Calculated properties

| formula | case | functional | remark | result |
|---|---|---|---|---|
| solid Ga(acac)(Me)2 | molecular solid in P-1, primitive cell of 2 formula units, assumed to pack like the corresponding indium compound | r²SCAN+rVV10//rev-vdW-DF2 | the same calculation in rev-vdW-DF2 missed its lab check on differences between like compounds | ΔE_sub (static, no vibrations) 85.3 kJ mol⁻¹; enthalpy of sublimation at 298 K 79.5 kJ mol⁻¹ |
| solid Hf(C13H14)(OMe)(Me) (C13H14 has SMILES CC(C)(c1ccc[cH-]1)c1ccc[cH-]1) | molecular crystal, space group P21/c, 4 formula units per primitive cell, hypothetical packing copied from the Zr analogue | PBE0-D4//rev-vdW-DF2 | the same calculation in rev-vdW-DF2 missed its lab check on differences between like compounds | ΔE_sub (static, no vibrations) 93.8 kJ mol⁻¹; enthalpy of sublimation at 298 K 89.4 kJ mol⁻¹; change in D4 dispersion energy on sublimation (static, gas minus crystal) 98.6 kJ mol⁻¹ |
| solid Sn(PMe3)2Cl4 | P21/c molecular crystal with 2 formula units in the primitive unit cell | rev-vdW-DF2 | this method missed its lab check on differences between like compounds; this functional's sublimation energies depend on the pseudopotentials | ΔE_sub (static, no vibrations) 158.6 kJ mol⁻¹; enthalpy of sublimation at 298 K 153.3 kJ mol⁻¹; cohesive energy of the crystal relative to unrelaxed molecules 165.2 kJ mol⁻¹; ΔE_relax (isolated molecule, crystal geometry → optimized geometry) -6.6 kJ mol⁻¹ |
| solid Zr(C16H22Si)Cl2 (C16H22Si has SMILES CC(C)(C)c1c[cH-]c([Si](C)(C)c2ccc[cH-]2)c1) | molecular crystal, space group P21/c, 4 formula units per primitive cell, an ordered model of a disordered crystal | r²SCAN+rVV10//rev-vdW-DF2 | the same calculation in rev-vdW-DF2 missed its lab check on differences between like compounds | ΔE_sub (static, no vibrations) 130.8 kJ mol⁻¹; subl. enthalpy (298 K, ΔE_static − 2RT approximation) 125.9 kJ mol⁻¹ |
| solid Sn(C10H18P2) (C10H18P2 has SMILES CC(C)(C)C1=PC(C(C)(C)C)=P1) | C2/c molecular crystal with 2 formula units in the primitive unit cell | PBE0-D4//rev-vdW-DF2 | the same calculation in rev-vdW-DF2 missed its lab check on differences between like compounds | ΔE_sub (static, no vibrations) 100.6 kJ mol⁻¹; enthalpy of sublimation at 298 K 97.5 kJ mol⁻¹; change in D4 dispersion energy on sublimation (static, gas minus crystal) 112.4 kJ mol⁻¹ |
| solid In(C7H11N2)(Me)2 (C7H11N2 has SMILES CN(C)Cc1ccc[n-]1) | molecular crystal, space group P21/c, 4 formula units per primitive cell, hypothetical packing copied from the Al analogue | r²SCAN+rVV10//rev-vdW-DF2 | the same calculation in rev-vdW-DF2 missed its lab check on differences between like compounds; the real compound may be bridged, and far less volatile | ΔE_sub (static, no vibrations) 106.8 kJ mol⁻¹; subl. enthalpy (298 K, ΔE_static − 2RT approximation) 101.9 kJ mol⁻¹ |
| solid Sn(C7H5O2)2 (C7H5O2 has SMILES O=c1cccccc1[O-]) | molecular crystal, space group P-1, 2 formula units per primitive cell | rev-vdW-DF2 | this method missed its lab check on differences between like compounds; this functional's sublimation energies depend on the pseudopotentials | ΔE_sub (static, no vibrations) 136.7 kJ mol⁻¹; subl. enthalpy (298 K, ΔE_static − 2RT approximation) 131.7 kJ mol⁻¹; cohesive energy of the crystal relative to unrelaxed molecules 139.7 kJ mol⁻¹; ΔE_relax (isolated molecule, crystal geometry → optimized geometry) -3.1 kJ mol⁻¹ |
| the sublimation Al2(C12H26N2O2)2(Me)2(s) → Al2(C12H26N2O2)2(Me)2(g) (C12H26N2O2 has SMILES CN(C)CCN(CC(C)(C)[O-])CC(C)(C)[O-]) | molecular crystal, space group P21/c, 2 formula units per primitive cell | rev-vdW-DF2 | this method missed its lab check on differences between like compounds; this functional's sublimation energies depend on the pseudopotentials | ΔE_sub (static, no vibrations) 177.6 kJ mol⁻¹; subl. enthalpy (298 K, ΔE_static − 2RT approximation) 172.6 kJ mol⁻¹; cohesive energy of the crystal relative to unrelaxed molecules 190.9 kJ mol⁻¹; ΔE_relax (isolated molecule, crystal geometry → optimized geometry) -13.3 kJ mol⁻¹ |
| sublimation 1/2 Ga2(C8H14BO)2(tBu)4(s) → GaBC16H32O(g) (C8H14BO has SMILES [O-]B1C2CCCC1CCC2) | molecular crystal, space group P1, 1 formula unit per primitive cell | r²SCAN+rVV10//rev-vdW-DF2 | the same calculation in rev-vdW-DF2 missed its lab check on differences between like compounds | ΔE_sub (static, no vibrations) 185.8 kJ mol⁻¹; subl. enthalpy (298 K, ΔE_static − 2RT approximation) 180.9 kJ mol⁻¹ |
| the sublimation 1/2 Ta2(OiPr)8(OMe)2(s) → TaC13H31O5(g) | molecular crystal, space group P-1, 1 formula unit per primitive cell | r²SCAN+rVV10//rev-vdW-DF2 | the same calculation in rev-vdW-DF2 missed its lab check on differences between like compounds | ΔE_sub (static, no vibrations) 161.2 kJ mol⁻¹; enthalpy of sublimation at 298 K 157.0 kJ mol⁻¹ |
| solid Hf(C13H14Si)(NMe2)2 (C13H14Si has SMILES c1c[cH-]c([Si]2(c3cc[cH-]c3)CCC2)c1) | molecular solid in P-1, primitive cell of 2 formula units, assumed to pack like the corresponding zirconium compound | PBE0-D4//rev-vdW-DF2 | the same calculation in rev-vdW-DF2 missed its lab check on differences between like compounds | ΔE_sub (static, no vibrations) 103.9 kJ mol⁻¹; subl. enthalpy (298 K, ΔE_static − 2RT approximation) 99.0 kJ mol⁻¹; change in D4 dispersion energy on sublimation (static, gas minus crystal) 124.8 kJ mol⁻¹ |
| vaporization of solid W2Cl10 to W2Cl10(g) | molecular lattice, sp. gr. P-1, primitive-cell Z = 1, hypothetical packing borrowed from the Mo congener | r²SCAN-D4//rev-vdW-DF2 | the same calculation in rev-vdW-DF2 missed its lab check on differences between like compounds; the crystal's electronic state is unsure | ΔE_sub (static, no vibrations) 111.0 kJ mol⁻¹; enthalpy of sublimation at 298 K 106.1 kJ mol⁻¹; change in D4 dispersion energy on sublimation (static, gas minus crystal) 76.7 kJ mol⁻¹ |
| IrF6(s) | molecular crystal, space group Pnma, Z = 4 | rev-vdW-DF2 | this method missed its lab check on differences between like compounds; this functional's sublimation energies depend on the pseudopotentials | ΔE_sub (static, no vibrations) 38.4 kJ mol⁻¹; enthalpy of sublimation at 298 K 33.3 kJ mol⁻¹; cohesive energy of the crystal relative to unrelaxed molecules 38.4 kJ mol⁻¹; ΔE_relax (isolated molecule, crystal geometry → optimized geometry) 0.0 kJ mol⁻¹ |
| solid Al(iPr-amd)3 | molecular crystal, space group R3, 1 formula unit per primitive cell, hypothetical packing copied from the In analogue, an ordered model of a disordered crystal | rev-vdW-DF2 | this method missed its lab check on differences between like compounds; this functional's sublimation energies depend on the pseudopotentials | ΔE_sub (static, no vibrations) 147.1 kJ mol⁻¹; enthalpy of sublimation at 298 K 143.7 kJ mol⁻¹; cohesive energy of the crystal relative to unrelaxed molecules 151.1 kJ mol⁻¹; ΔE_relax (isolated molecule, crystal geometry → optimized geometry) -3.9 kJ mol⁻¹ |
| solid Rh(C7H9O2)3 (C7H9O2 has SMILES CC(=O)C1=C([O-])CCC1) | molecular solid in P21/c, primitive cell of 4 formula units, assumed to pack like the corresponding aluminum compound | r²SCAN-D4//rev-vdW-DF2 | the same calculation in rev-vdW-DF2 missed its lab check on differences between like compounds | ΔE_sub (static, no vibrations) 173.3 kJ mol⁻¹; subl. enthalpy (298 K, ΔE_static − 2RT approximation) 168.4 kJ mol⁻¹; change in D4 dispersion energy on sublimation (static, gas minus crystal) 107.9 kJ mol⁻¹ |
| solid CH8BN (SMILES [BH3-][NH2+]C) | molecular crystal, space group Pnma, Z = 4 | r²SCAN-D4//rev-vdW-DF2 | the same calculation in rev-vdW-DF2 missed its lab check on differences between like compounds | ΔE_sub (static, no vibrations) 88.2 kJ mol⁻¹; enthalpy of sublimation at 298 K 82.7 kJ mol⁻¹; change in D4 dispersion energy on sublimation (static, gas minus crystal) 18.7 kJ mol⁻¹ |
| sublimation 1/4 Zn4(C2H7N2)4(Et)4(s) → ZnC4H12N2(g) (C2H7N2 has SMILES CN(C)[NH-]) | P21/c molecular crystal with 4 formula units in the primitive unit cell | PBE0-D4//rev-vdW-DF2 | the same calculation in rev-vdW-DF2 missed its lab check on differences between like compounds | ΔE_sub (static, no vibrations) 164.1 kJ mol⁻¹; subl. enthalpy (298 K, ΔE_static − 2RT approximation) 159.2 kJ mol⁻¹ |
| sublimation Ga2(OtBu)6(s) → Ga2(OtBu)6(g) | molecular crystal, space group P-1, 1 formula unit per primitive cell, hypothetical packing copied from the In analogue, an ordered model of a disordered crystal | rev-vdW-DF2 | this method missed its lab check on differences between like compounds; this functional's sublimation energies depend on the pseudopotentials | ΔE_sub (static, no vibrations) 144.5 kJ mol⁻¹; enthalpy of sublimation at 298 K 141.1 kJ mol⁻¹; cohesive energy of the crystal relative to unrelaxed molecules 149.6 kJ mol⁻¹; ΔE_relax (isolated molecule, crystal geometry → optimized geometry) -5.2 kJ mol⁻¹ |
| sublimation 1/2 Al2(NEt2)2H4(s) → AlC4H12N(g) | P21/c molecular crystal with 2 formula units in the primitive unit cell | PBE0-D4//rev-vdW-DF2 | the same calculation in rev-vdW-DF2 missed its lab check on differences between like compounds | ΔE_sub (static, no vibrations) 165.0 kJ mol⁻¹; enthalpy of sublimation at 298 K 158.8 kJ mol⁻¹ |
| SiBr4(s) | P21/c molecular crystal with 4 formula units in the primitive unit cell | r²SCAN-D4//rev-vdW-DF2 | the same calculation in rev-vdW-DF2 missed its lab check on differences between like compounds | ΔE_sub (static, no vibrations) 52.2 kJ mol⁻¹; enthalpy of sublimation at 298 K 47.3 kJ mol⁻¹; change in D4 dispersion energy on sublimation (static, gas minus crystal) 35.4 kJ mol⁻¹ |
| solid Ti(C8H9)(C7H7) (C8H9 has SMILES C=CCc1ccc[cH-]1, C7H7 has SMILES C1=CC=C[CH-]C=C1) | molecular crystal, P21/c, Z = 4 per primitive cell, hypothetical packing taken from the Zr analogue, ordered model of a disordered structure | PBE0-D4//rev-vdW-DF2 | the same calculation in rev-vdW-DF2 missed its lab check on differences between like compounds | ΔE_sub (static, no vibrations) 95.6 kJ mol⁻¹; subl. enthalpy (298 K, ΔE_static − 2RT approximation) 90.6 kJ mol⁻¹; change in D4 dispersion energy on sublimation (static, gas minus crystal) 101.8 kJ mol⁻¹ |
| solid C12H28O4Si (SMILES CC(C)O[Si](OC(C)C)(OC(C)C)OC(C)C) | I41/a molecular crystal with 2 formula units in the primitive unit cell | r²SCAN+rVV10//rev-vdW-DF2 | the same calculation in rev-vdW-DF2 missed its lab check on differences between like compounds | ΔE_sub (static, no vibrations) 110.1 kJ mol⁻¹; enthalpy of sublimation at 298 K 105.6 kJ mol⁻¹ |
| sublimation Mo2(iPr-amd)2(OAc)2(s) → Mo2(iPr-amd)2(OAc)2(g) | crystalline molecular solid, P-1 symmetry, primitive-cell Z = 1 | r²SCAN+rVV10//rev-vdW-DF2 | the same calculation in rev-vdW-DF2 missed its lab check on differences between like compounds | ΔE_sub (static, no vibrations) 183.9 kJ mol⁻¹; subl. enthalpy (298 K, ΔE_static − 2RT approximation) 178.9 kJ mol⁻¹ |
| the sublimation Ga2(C6H14NO)2(tBu)4(s) → Ga2(C6H14NO)2(tBu)4(g) (C6H14NO has SMILES CC(C)(C)NCC[O-]) | molecular crystal, space group P21/c, 2 formula units per primitive cell | rev-vdW-DF2 | this method missed its lab check on differences between like compounds; this functional's sublimation energies depend on the pseudopotentials | ΔE_sub (static, no vibrations) 163.2 kJ mol⁻¹; subl. enthalpy (298 K, ΔE_static − 2RT approximation) 158.3 kJ mol⁻¹; cohesive energy of the crystal relative to unrelaxed molecules 171.6 kJ mol⁻¹; ΔE_relax (isolated molecule, crystal geometry → optimized geometry) -8.4 kJ mol⁻¹ |
| solid V(C5H5)2 | molecular crystal, space group P21/c, 2 formula units per primitive cell | r²SCAN-D4//rev-vdW-DF2 | the same calculation in rev-vdW-DF2 missed its lab check on differences between like compounds | ΔE_sub (static, no vibrations) 76.0 kJ mol⁻¹; enthalpy of sublimation at 298 K 70.2 kJ mol⁻¹; change in D4 dispersion energy on sublimation (static, gas minus crystal) 45.4 kJ mol⁻¹ |
| the sublimation 1/2 Al2(NiPr2)2H4(s) → AlC6H16N(g) | molecular crystal, space group C2/c, 2 formula units per primitive cell | PBE0-D4//rev-vdW-DF2 | the same calculation in rev-vdW-DF2 missed its lab check on differences between like compounds | ΔE_sub (static, no vibrations) 150.6 kJ mol⁻¹; enthalpy of sublimation at 298 K 143.7 kJ mol⁻¹ |
| solid Ti(C4H10Se)2Cl4 (C4H10Se has SMILES CC[Se]CC) | P21/c molecular crystal with 4 formula units in the primitive unit cell | rev-vdW-DF2 | this method missed its lab check on differences between like compounds; this functional's sublimation energies depend on the pseudopotentials | ΔE_sub (static, no vibrations) 136.1 kJ mol⁻¹; subl. enthalpy (298 K, ΔE_static − 2RT approximation) 131.1 kJ mol⁻¹; cohesive energy of the crystal relative to unrelaxed molecules 143.2 kJ mol⁻¹; ΔE_relax (isolated molecule, crystal geometry → optimized geometry) -7.1 kJ mol⁻¹ |
| solid Rh(C15H23Si2)(cod) (C15H23Si2 has SMILES C[Si](C)(C)c1cc([Si](C)(C)C)[c-]2ccccc12) | molecular solid in P21/c, primitive cell of 4 formula units, assumed to pack like the corresponding cobalt compound | PBE0-D4//rev-vdW-DF2 | the same calculation in rev-vdW-DF2 missed its lab check on differences between like compounds | ΔE_sub (static, no vibrations) 111.9 kJ mol⁻¹; subl. enthalpy (298 K, ΔE_static − 2RT approximation) 107.0 kJ mol⁻¹; change in D4 dispersion energy on sublimation (static, gas minus crystal) 152.8 kJ mol⁻¹ |
| solid Co(C6H10)(C5H5) (C6H10 has SMILES C=CCCC=C) | molecular crystal, space group Pc, 2 formula units per primitive cell, an ordered model of a disordered crystal | r²SCAN-D4//rev-vdW-DF2 | the same calculation in rev-vdW-DF2 missed its lab check on differences between like compounds | ΔE_sub (static, no vibrations) 81.7 kJ mol⁻¹; subl. enthalpy (298 K, ΔE_static − 2RT approximation) 76.7 kJ mol⁻¹; change in D4 dispersion energy on sublimation (static, gas minus crystal) 51.6 kJ mol⁻¹ |
| solid Ru(C5Me5)(C5H7N2) (C5H7N2 has SMILES Cc1cc(C)[n-]n1) | crystal of discrete molecules, P212121, 4 f.u. per primitive cell | PBE0-D4//rev-vdW-DF2 | the same calculation in rev-vdW-DF2 missed its lab check on differences between like compounds | ΔE_sub (static, no vibrations) 106.0 kJ mol⁻¹; enthalpy of sublimation at 298 K 99.4 kJ mol⁻¹; change in D4 dispersion energy on sublimation (static, gas minus crystal) 105.7 kJ mol⁻¹ |
| solid Cu4(hmds)2(C7H16N3)2 (C7H16N3 has SMILES CCN(CC)C(=[N-])N(C)C) | molecular crystal, space group Pc, 2 formula units per primitive cell | r²SCAN+rVV10//rev-vdW-DF2 | the same calculation in rev-vdW-DF2 missed its lab check on differences between like compounds | ΔE_sub (static, no vibrations) 198.1 kJ mol⁻¹; subl. enthalpy (298 K, ΔE_static − 2RT approximation) 193.2 kJ mol⁻¹ |
| the sublimation Ga2(C6H9F3NO)2(Me)4(s) → Ga2(C6H9F3NO)2(Me)4(g) (C6H9F3NO has SMILES CC(C)(C)N=C([O-])C(F)(F)F) | molecular crystal, space group P21/c, 2 formula units per primitive cell, hypothetical packing copied from the Al analogue, an ordered model of a disordered crystal | r²SCAN-D4//rev-vdW-DF2 | the same calculation in rev-vdW-DF2 missed its lab check on differences between like compounds | ΔE_sub (static, no vibrations) 111.5 kJ mol⁻¹; subl. enthalpy (298 K, ΔE_static − 2RT approximation) 106.5 kJ mol⁻¹; change in D4 dispersion energy on sublimation (static, gas minus crystal) 80.7 kJ mol⁻¹ |